When a neutral interstitial copper atom in zinc metastannate (space group R32) (relative to the pure elements, supercell of 40 atoms) is calculated with r2SCAN, the formation energy is 3.43 eV.
We ran PET-OMAD-S (machine-learned potential) on the Mg-Pd-Sn-Pb compound Mg₄Pd₆SnPb (space group C2/m) and found that its formation energy is -0.62 eV per atom.
We ran PET-MAD-S 1.6 (machine-learned potential) on Li₂CuAs (lithium copper arsenide) (space group Cmcm) and found that its shear modulus (Hill average) is 27.72 GPa, its Young's modulus (Hill average) is 68.02 GPa, its highest zone-centre vibration of the computed cell is 387.1 cm⁻¹, its Poisson's ratio (Hill average) is 0.227, its longitudinal speed of sound in a polycrystal is 4.416 km/s and its transverse speed of sound in a polycrystal is 2.625 km/s.
When a (1 1 0) slab of Ir-Pt-Ni-Al compound Ir₂PtNiAl₄ (space group P4mm) (film thickness 4.2 Å) is calculated with PBEsol, the surface energy is 2.05 J/m².